Simulation summary

Crystal; Symmetry; System; Theory; Remark; Result
InGaZnO4; P2/m; Li on Zn's site, with its cations ordered, net spin 1 μB at charge 0 and 0 μB at charge -1; HSE06 hybrid DFT; -; "ΔQ (0/-1) 4.19 amu^½ Å; peak atomic displacement for the 0/-1 charge-state pair 0.32 Å"
beta-silicon nitride; -; Rh at the Si position, μ_tot(q = -3) = 0 μB, μ_tot(q = -4) = 1 μB; HSE06 hybrid DFT; "one charge is never the lowest (negative U); the spin is unsure; an unsure charge correction"; "ΔQ (-3/-4) 2.94 amu^½ Å; peak atomic displacement for the -3/-4 charge-state pair 0.24 Å"
monoclinic hafnium oxide; -; Mn at the Hf position, μ_tot(q = -1) = 4 μB, μ_tot(q = -2) = 5 μB; HSE06 hybrid DFT; -; "ΔQ (-1/-2) 2.84 amu^½ Å; peak atomic displacement for the -1/-2 charge-state pair 0.24 Å"
diamond (carbon); -; Fe on a lattice site, μ_tot(q = 0) = 0 μB, μ_tot(q = -1) = 1 μB; r2SCAN meta-GGA; -; "ΔQ (0/-1) 0.84 amu^½ Å; peak atomic displacement for the 0/-1 charge-state pair 0.10 Å"
beta-gallium oxide; C2/m, #12; missing Ga atom, 4-fold O-coordinated Ga site, mean distance 1.84 Å, total magnetic moment 2 μB for q = -1 and 1 μB for q = -2, metastable configuration for q = -1; r2SCAN meta-GGA; one charge is never the lowest (negative U); "ΔQ (-1/-2) 2.05 amu^½ Å; peak atomic displacement for the -1/-2 charge-state pair 0.12 Å"
periclase (magnesium oxide); -; P at the O position, μ_tot(q = +5) = 0 μB, μ_tot(q = +4) = 1 μB; r2SCAN meta-GGA; "it has rearranged away from the named sites; one charge is never the lowest (negative U); an unsure charge correction"; "ΔQ (+5/+4) 6.51 amu^½ Å; peak atomic displacement for the +5/+4 charge-state pair 0.70 Å"
diamond cubic silicon; -; vacancy–Sb complex (v(Si)–Sb(Si)), net spin moment: 1 μB for charge 0, 0 μB for charge -1, metastable defect configuration for charge 0; DD-r2SCAN; "the spin is unsure; may be a broken-symmetry spin state; it has rearranged away from the named sites"; "ΔQ (0/-1) 8.74 amu^½ Å; peak atomic displacement for the 0/-1 charge-state pair 0.70 Å"
corundum (alumina); -; Os at the Al position, μ_tot(q = 0) = 1 μB, μ_tot(q = -1) = 0 μB; HISS; -; "ΔQ (0/-1) 1.20 amu^½ Å; peak atomic displacement for the 0/-1 charge-state pair 0.08 Å"
hexagonal gallium nitride; -; Nb at the Ga position, μ_tot(q = +1) = 1 μB, μ_tot(q = 0) = 2 μB; DD-r2SCAN; -; "ΔQ (+1/0) 1.25 amu^½ Å; peak atomic displacement for the +1/0 charge-state pair 0.10 Å"
2H-molybdenum disulfide; P6_3/mmc, #194; missing Mo atom, μ_tot(q = -1) = 1 μB, μ_tot(q = -2) = 0 μB; HISS; "the spin is unsure; an unsure charge correction"; "ΔQ (-1/-2) 0.55 amu^½ Å; peak atomic displacement for the -1/-2 charge-state pair 0.02 Å"
an N vacancy near the interface of pseudomorphic Al0.25Ga0.75N on GaN(0001); -; 3.6 Å into the GaN from interface 2, the N face, (000-1), of GaN against Al0.25Ga0.75N, at a site bonded to 4 Ga; HSE06 hybrid DFT; "one site in one model; this method missed its lab check"; ΔQ (+3/+1) 7.7 amu^½ Å
quartz (silica); P3_221, #154; missing O atom, μ_tot(q = 0) = 0 μB, μ_tot(q = -1) = 1 μB; HSE06 hybrid DFT; the same atoms are lower as another defect; "ΔQ (0/-1) 4.39 amu^½ Å; peak atomic displacement for the 0/-1 charge-state pair 0.50 Å"
interstitial H near the interface of SiO2 on Si0.75Ge0.25(001) strained to Si; -; 5.6 Å into the amorphous SiO2 from interface 1, bonded to 1 O at charge +1, bonded to 1 Si at charge -1; HSE06 hybrid DFT; "one site in one model; one charge is only metastable; this method missed its lab check; includes rebonding"; ΔQ (+1/0) 4.8 amu^½ Å
interstitial O near the interface of SiO2 on Si3N4; -; 5.5 Å into the amorphous SiO2 from interface 1, bonded to 2 Si at charge 0, bonded to 2 Si at charge -2; HSE06 hybrid DFT; "one site in one model; a metastable level; the defect moves or rebonds away from this site; this method missed its lab check; includes rebonding"; ΔQ (0/-1) 18.0 amu^½ Å
4H-silicon carbide; P6_3mc, #186; Ir interstitial, net spin moment: 1 μB for charge +2, 0 μB for charge +1, metastable defect configuration for charge +1; HSE06 hybrid DFT; one charge is never the lowest (negative U); "ΔQ (+2/+1) 3.35 amu^½ Å; peak atomic displacement for the +2/+1 charge-state pair 0.20 Å"
oxygen vacancy near the a-SiO2/a-InGaZnO4 interface (model 2); -; mixed In/Si coordination (1 In, 1 Si), 1.8 Å inside a-SiO2 from interface 2; HSE06 hybrid DFT; "one site in one model; one charge is only metastable; not converged with the cell's size; this method missed its lab check; includes rebonding"; ΔQ (+2/0) 20.6 amu^½ Å
an O vacancy near the interface of amorphous HfO2 on amorphous In3GaZn2O8; -; 5.5 Å into the amorphous In3GaZn2O8 from interface 2, at a site bonded to 1 Ga + 1 In + 1 Zn; HSE06 hybrid DFT; "one site in one model; one charge is only metastable; the glass itself may hold the carrier; a nearby site is lower; a lower state of another sort isn't counted; not converged with the cell's size; a lower structure may be missing; this method missed its lab check; includes rebonding"; ΔQ (+2/0) 17.7 amu^½ Å
HfZrO4; Pc; Pt on Hf's site, net spin 0 μB at charge -2 and 1 μB at charge -3, in a metastable form at charge -2; HSE06 hybrid DFT; "it has rearranged away from the named sites; one charge is never the lowest (negative U)"; "ΔQ (-2/-3) 3.84 amu^½ Å; peak atomic displacement for the -2/-3 charge-state pair 0.52 Å"
an O vacancy near the interface of amorphous Al2O3 on amorphous InGaZn4O7; -; 5.2 Å into the amorphous Al2O3 from interface 1, at a site bonded to 3 Al; HSE06 hybrid DFT; "one site in one model; one charge is only metastable; a nearby site is lower; a lower state of another sort isn't counted; includes a wider rearrangement of the stack; not converged with the cell's size; a lower structure may be missing; this method missed its lab check; includes rebonding"; ΔQ (+2/0) 17.2 amu^½ Å
an O vacancy near the interface of amorphous HfO2 on amorphous InGa3Zn2O8; -; 2.6 Å into the amorphous InGa3Zn2O8 from interface 2, at a site bonded to 1 Ga + 1 In + 1 Zn; HSE06 hybrid DFT; "one site in one model; one charge is only metastable; the glass itself may hold the carrier; not converged with the cell's size; a lower structure may be missing; this method missed its lab check; includes rebonding"; ΔQ (+2/0) 21.2 amu^½ Å
cubic boron arsenide; F-43m, #216; missing B atom, μ_tot(q = -2) = 1 μB, μ_tot(q = -3) = 0 μB; r2SCAN meta-GGA; -; "ΔQ (-2/-3) 1.20 amu^½ Å; peak atomic displacement for the -2/-3 charge-state pair 0.05 Å"
diamond-cubic germanium; Fd-3m, #227; N on a lattice site, net spin moment: 1 μB for charge 0, 0 μB for charge -1, metastable defect configuration for charge 0; HISS; -; "ΔQ (0/-1) 3.59 amu^½ Å; peak atomic displacement for the 0/-1 charge-state pair 0.30 Å"
zinc-blende SiGe; -; missing Ge atom, chemically ordered alloy, total spin moment of 2 μ_B in the -2 charge state and 1 μ_B in the -3 charge state; DD-r2SCAN; "the same atoms are lower as another defect; the spin is unsure; it has rearranged away from the named sites"; "ΔQ (-2/-3) 11.81 amu^½ Å; peak atomic displacement for the -2/-3 charge-state pair 1.86 Å"
baddeleyite (zirconia); -; Os at the Zr position, μ_tot(q = +1) = 3 μB, μ_tot(q = 0) = 2 μB; DD-r2SCAN; -; "ΔQ (+1/0) 1.41 amu^½ Å; peak atomic displacement for the +1/0 charge-state pair 0.13 Å"
wurtzite aluminum nitride; -; vacancy–Y complex (v(Al)–Y(Al)), net spin moment: 2 μB for charge -1, 1 μB for charge -2, metastable defect configuration for charge -1; r2SCAN meta-GGA; -; "ΔQ (-1/-2) 1.37 amu^½ Å; peak atomic displacement for the -1/-2 charge-state pair 0.10 Å"
interstitial O near the interface of amorphous Al2O3 on amorphous InGaZnO4; -; 5.3 Å into the amorphous InGaZnO4 from interface 2, bonded to 1 Ga + 1 O + 1 Zn at charge +2, bonded to 1 Ga + 2 In at charge -2; HSE06 hybrid DFT; "one site in one model; the defect moves or rebonds away from this site; its depth differs with its charge; this method missed its lab check; includes rebonding"; ΔQ (+2/+1) 16.8 amu^½ Å
V_N near the interfaces of Si3N4 on polar-terminated Al0.25Ga0.75N; -; 5.3 Å into amorphous Si3N4 from interface 2 (N face, (000-1), of Al0.25Ga0.75N), site bonded to 3 Si; HSE06 hybrid DFT; "one site in one model; includes a wider rearrangement of the stack; not converged with the cell's size; this method missed its lab check; includes rebonding"; ΔQ (+3/+1) 14.9 amu^½ Å